Simulation summary

[PBEsol on rescaled r2SCAN geometries] CuAl2 in I4/mcm, free-standing 2.83 nm thick (110) film, 27 atomic layers, both faces Al-terminated and cut 0.77 Å above the next Cu layer (remark: not checked against measurements): energy per atom relative to the bulk crystal at 0 K (excess atoms referenced to Cu metal) = 0.073 eV per atom, excess energy normalised by nominal surface area (T = 0 K, extra atoms referred to copper metal) = 1.15 J m-2